* amorphous InGaZnO$_4$ with a low mass density of 5.53 g cm⁻³, O atom (bonded to 2 In, 1 Ga and 1 Zn at 2.02 to 2.13 Å), quenched, defect-free, sample ID 6: r2SCAN with semicore states (remark: such values missed their lab check; a learned potential made the glass) ¹⁷O C_Q -2.45 MHz
* amorphous InGaZnO_x (In/Ga/Zn molar ratio 1/1/2), O atom (neighbours Zn at 1.98 Å (which has 4 O), In at 2.12 Å (4 O), In at 2.12 Å (6 O), In at 2.35 Å (5 O); 3.92 Å from the defect) at interstitial H (charge -1; as H on metal; nearest metals In at 1.8 Å, In at 1.9 Å, Zn at 2.2 Å, Zn at 2.9 Å and Zn at 3.2 Å): DFT (r2SCAN) (remark: such values missed their lab check; a learned potential made the glass; usually not the lowest form at this charge; includes a lasting rearrangement of the glass; the sign means little, as η is near 1) ¹⁷O C_Q 2.62 MHz, EFG asymmetry parameter η 0.98